Calculated properties

SevenNet-0+D3(BJ) (machine-learned potential) gives PNO$_2$F$_6$ (Cmmm, no. 65) (P = 2 GPa) a min. optical phonon freq. at Γ (imag. as negative) of 17.96 cm^-1.

PBEsol gives BaYAgSe3 (Cmcm) a min. optical phonon freq. at Γ (imag. as negative) of 44.99 cm^-1.

PBEsol gives ZnMg$_2$O$_3$ (P4/nmm, no. 129) (+3% strain applied along the [100] axis) a min. optical phonon freq. at Γ (imag. as negative) of 109.1 cm^-1, an isotropic average of the lattice thermal conductivity tensor at room temperature of 11.20 W/(m K), a phonon thermal conductivity κ$_{ph}$ in the plane normal to c at room temperature of 12.57 W/(m K), a c-axis lattice thermal conductivity at room temperature of 8.448 W/(m K) and a lattice thermal conductivity (κ$_{xx}$ + κ$_{yy}$ + κ$_{zz}$)/3 at room temperature with one isotope per element of 11.40 W/(m K).

PBEsol gives MgKRbH$_4$ (I4mm, no. 107) (P = 5 GPa) a min. optical phonon freq. at Γ (imag. as negative) of 108.8 cm^-1, a mean clamped-ion dielectric constant of 3.488, a n$_∞$ (orientational average) of 1.868 and a birefringence Δn (n$_e$ − n$_o$) of -0.028.

EAM (force field) gives B2 AlNi (Pm$\bar{3}$m, no. 221) (+2% strain applied along the [110] axis) a min. optical phonon freq. at Γ (imag. as negative) of 312.6 cm^-1.

HSE06 gives MoPt2-type Pt$_2$V (Immm, no. 71) a min. optical phonon freq. at Γ (imag. as negative) of 110.4 cm^-1.

PBEsol predicts that Al2PAs (Pmc21) has a min. optical phonon freq. at Γ (imag. as negative) of 70.12 cm^-1, an isotropic average of the lattice thermal conductivity tensor at room temperature of 37.29 W/(m K) and a lattice thermal conductivity (κ$_{xx}$ + κ$_{yy}$ + κ$_{zz}$)/3 at room temperature with one isotope per element of 37.29 W/(m K).

PET-MAD-S 1.6 (machine-learned potential) predicts that Fr$_2$GeCl$_4$ (I4/mmm, no. 139) has a min. optical phonon freq. at Γ (imag. as negative) of -52.95 cm^-1.

HSE06 predicts that Al$_3$PtHf$_2$ (Cmmm, no. 65) (lattice parameters set to Ti$_2$PtAl$_3$ values) has a min. optical phonon freq. at Γ (imag. as negative) of 117.2 cm^-1.

r2SCAN gives HfSrF$_6$ (R$\bar{3}$m, no. 166) (lattice parameters set to SrTiF$_6$ values) a min. optical phonon freq. at Γ (imag. as negative) of -111.5 cm^-1, a mean clamped-ion dielectric constant of 2.384, a n$_∞$ (orientational average) of 1.544 and a birefringence Δn (n$_e$ − n$_o$) of 0.029.

PBEsol gives TiWSiGe$_3$ (C2, no. 5) a min. optical phonon freq. at Γ (imag. as negative) of 109.2 cm^-1, an electron-phonon mass enhancement parameter λ of 0.543 and an electronic mean free path at room temperature of 4.397 nm.

HSE06 predicts that V$_2$ZrC$_2$ (R$\bar{3}$m, no. 166) has a min. optical phonon freq. at Γ (imag. as negative) of 137.0 cm^-1.

PBEsol predicts that Pd2Zn3 (R-3m) has a min. optical phonon freq. at Γ (imag. as negative) of 114.7 cm^-1.

r²SCAN+D3(BJ) gives ScSb$_2$Se$_2$S$_2$Br (C2/m, no. 12) (-2% strain applied along the [010] axis) a min. optical phonon freq. at Γ (imag. as negative) of 40.21 cm^-1.

r2SCAN predicts that Al$_2$GaN$_2$P (Cm, no. 8) (under biaxial strain of +2.4% in the (100) plane) has a min. optical phonon freq. at Γ (imag. as negative) of 163.5 cm^-1, an isotropic average of the lattice thermal conductivity tensor at room temperature of 37.43 W/(m K) and a lattice thermal conductivity (κ$_{xx}$ + κ$_{yy}$ + κ$_{zz}$)/3 at room temperature with one isotope per element of 38.44 W/(m K).

r2SCAN predicts that Al5N2As3 (R3m) has a min. optical phonon freq. at Γ (imag. as negative) of 58.15 cm^-1.